Simulation summary

r2SCAN meta-GGA gives Ce3ONSe2 in C2/m a theoretical least direct gap of 0.14 eV.
r2SCAN meta-GGA gives orthorhombic Hf4MnCo3 in Pmmm a states at the Fermi level of 0.36 per eV per atom.
r2SCAN meta-GGA predicts that monoclinic AgPtTeO6 in C2/c has a Curie Weiss temperature of -49 K.
r2SCAN+rVV10 predicts that C12H13N7O3 in P-1 has an electron mass (at 8° from [011]) of 5.9 m_e, an electron mass (at 23° from [01−1]) of 12 m_e and an electron mass (at 6° from the normal to the bc plane) of 32 m_e.